DFT results

| crystal | space group | system | theory | DD-RSH-CAM energy separation between the deepest anion vacancy level and the nearer band edge [eV] | DD-RSH-CAM donor transition level below the conduction band minimum [eV] |
|---|---|---|---|---|---|
| antiperovskite Sr3GeO | Pnma | V(O) | the study of a defect in DD-RSH-CAM (with r2SCAN+rVV10's lattice and size correction) | 0.26 | 0.26 |